We ran rSCAN on the calcium iron nickel silicide CaFeNiSi₂ (space group I-4m2, tetragonal) (-2% biaxial strain parallel to (001)) and found that its density of states N(E) averaged over approximately EF ± 0.2 eV is 0.374 states/eV per atom.

We ran r2SCAN0 on CH₃Cl₃Sn (space group Pnma, orthorhombic) (pressure: 3 GPa) and found that its calculated Eg (direct) is 6.136 eV.

When In₂SSe₂ (space group Immm, orthorhombic) is calculated with PBEsol, the density of states N(E) averaged over approximately EF ± 0.2 eV is 0.157 states/eV per atom.

When Mg4La4CdHg3In4 (space group P-43m) is calculated with HSE06, the calculated electronic band gap is 0.00 eV.

We ran PET-OMAD-S+D3(BJ) (machine-learned potential) on C₄O₂Se₄ (space group P2₁/c, monoclinic) (pressure: 3 GPa) and found that its V/N is 15.1 Å^3/atom.

When Mo₂CrNbC₂N₂ (space group P-3m1, trigonal) is calculated with optPBE-vdW, the V/N is 10.2 Å^3/atom.

We ran SevenNet-l3i5 (machine-learned potential) on MoPtGa (space group Cmmm) and found that its lowest zone-centre optic mode frequency (negative when imaginary) is -61.66 cm^-1.

When Hg3Mg5S7Se (space group P3m1) (-2% biaxial strain in the (0001) plane) is calculated with PBEsol, the V/N is 23.6 Å^3/atom.